Simulation summary

crystal, system, theory, remark, result
am-Ga2O3, "O atom (bonded to 3 Ga; 3.41 Å from the defect) at interstitial H (charge -1; as a hydroxyl; nearest metals Ga at 2.5 Å, Ga at 2.6 Å, Ga at 3.1 Å, Ga at 3.1 Å and Ga at 3.2 Å)", HSE06 on r2SCAN geometries, such values missed their lab check; a learned potential made the glass; metals trap two of the electrons; includes a lasting rearrangement of the glass, nuclear quadrupole coupling constant C_Q of ¹⁷O 5.19 MHz
"gallium zinc oxide (amorphous, 5 Ga per 1 Zn)", "O atom (bonded to 3 Ga at 1.80 to 1.93 Å), pristine, quenched model 4", HSE06 on r2SCAN geometries, such values missed their lab check; a learned potential made the glass, nuclear quadrupole coupling constant C_Q of ¹⁷O 6.26 MHz
amorphous In-Zn oxide (In:Zn = 1:5), "O atom (bonded to 1 In and 3 Zn at 1.94 to 2.17 Å), defect-free, quenched sample 4", HSE06 on r2SCAN geometries, "such values missed their lab check; a learned potential made the glass; the sign means little, as η is near 1", nuclear quadrupole coupling constant C_Q of ¹⁷O 2.76 MHz
amorphous 3:2:1 indium-gallium-zinc oxide, "O atom (bonded to 2 In and 2 Ga at 1.91 to 2.28 Å), pristine, quenched model 3", HSE06 on r2SCAN geometries, "such values missed their lab check; a learned potential made the glass; the sign means little, as η is near 1", nuclear quadrupole coupling constant C_Q of ¹⁷O 2.64 MHz
"indium zinc oxide (amorphous, 2 In per 1 Zn)", "O atom (bonded to 2 In and 1 Zn at 1.97 to 2.14 Å), pristine, quenched model 6", HSE06 on r2SCAN geometries, such values missed their lab check; a learned potential made the glass, nuclear quadrupole coupling constant C_Q of ¹⁷O 3.03 MHz
amorphous In-Ga oxide (In:Ga = 1:2), "O atom (bonded to 1 In and 2 Ga at 1.84 to 2.05 Å), defect-free, quenched sample 6", r2SCAN, such values missed their lab check; a learned potential made the glass, nuclear quadrupole coupling constant C_Q of ¹⁷O 5.13 MHz; quadrupolar asymmetry parameter ηQ 0.60
"indium zinc oxide (amorphous, 5 In per 1 Zn)", "O atom (bonded to 3 In; to 4 In without the defect; 2.92 Å from the defect) at an O vacancy (charge +2; the missing O was bonded to 3 In; nearest metals In at 2.3 Å, In at 2.5 Å, In at 3.2 Å, In at 3.6 Å and In at 3.7 Å)", r2SCAN, such values missed their lab check; a learned potential made the glass; includes a lasting rearrangement of the glass, nuclear quadrupole coupling constant C_Q of ¹⁷O 3.81 MHz; quadrupolar asymmetry parameter ηQ 0.89
amorphous 1:3:6 indium-gallium-zinc oxide, "O atom (bonded to 4 Zn at 1.94 to 2.03 Å), pristine, quenched model 6", r2SCAN, such values missed their lab check; a learned potential made the glass, nuclear quadrupole coupling constant C_Q of ¹⁷O -3.07 MHz; quadrupolar asymmetry parameter ηQ 0.52
amorphous 1:4:1 indium-gallium-zinc oxide, "O atom (bonded to 3 Ga at 1.84 to 2.01 Å), pristine, quenched model 3", r2SCAN, "such values missed their lab check; a learned potential made the glass; the sign means little, as η is near 1", nuclear quadrupole coupling constant C_Q of ¹⁷O -3.34 MHz; quadrupolar asymmetry parameter ηQ 0.95
amorphous In-Ga oxide (In:Ga = 1:5), "O atom (bonded to 2 In and 1 Ga at 1.88 to 2.09 Å), defect-free, quenched sample 3", HSE06 on r2SCAN geometries, such values missed their lab check; a learned potential made the glass, nuclear quadrupole coupling constant C_Q of ¹⁷O 6.42 MHz
amorphous 5:1:6 indium-gallium-zinc oxide, "O atom (bonded to 1 In, 1 Ga and 2 Zn; 3.65 Å from the defect) at interstitial H (charge +1; as a hydroxyl; nearest metals Zn at 2.4 Å, Zn at 2.4 Å, In at 2.6 Å, Ga at 2.7 Å and In at 2.9 Å)", r2SCAN, such values missed their lab check; a learned potential made the glass, nuclear quadrupole coupling constant C_Q of ¹⁷O -3.20 MHz; quadrupolar asymmetry parameter ηQ 0.71
"gallium zinc oxide (amorphous, 1 Ga per 2 Zn)", "O atom (neighbours Zn at 1.86 Å (which has 2 O), Zn at 1.90 Å (4 O), Zn at 2.05 Å (4 O), Zn at 2.10 Å (4 O); 2.67 Å from the defect) at an O vacancy (charge 0; the missing O was bonded to 1 Ga and 3 Zn; nearest metals Zn at 1.4 Å, Ga at 1.7 Å, Zn at 2.5 Å, Zn at 2.7 Å and Zn at 2.8 Å)", r2SCAN, such values missed their lab check; a learned potential made the glass, nuclear quadrupole coupling constant C_Q of ¹⁷O -2.59 MHz; quadrupolar asymmetry parameter ηQ 0.65